HSE06 on r2SCAN geometries predicts that an In atom (neighbours O at 2.09, 2.13, 2.18, 2.21, 2.26 and 2.34 Å; nearest metal Zn at 2.93 Å; 5.14 Å from the defect) at an O vacancy (charge +1; the missing O was bonded to 2 In and 1 Ga; nearest metals Ga at 1.3 Å, In at 1.9 Å, In at 2.7 Å, Ga at 3.3 Å and Zn at 3.6 Å) in amorphous InGaZnO4 of low density (5.53 g/cm³) (remark: not checked against measurements; a learned potential made the glass; this method's Ga and In couplings were 30 to 70% too small in two measured radicals; the isotropic part lacks core polarization; this form is never the stable one in HSE06) has an isotropic ¹¹⁵In HFCC of 54.3 MHz, a ¹¹⁵In A-tensor principal value (smallest by absolute value) of 52.6 MHz, a second-strongest principal hyperfine coupling to the indium-115 nucleus of 52.9 MHz and an A_max(¹¹⁵In) (hyperfine principal value of largest magnitude) of 57.4 MHz.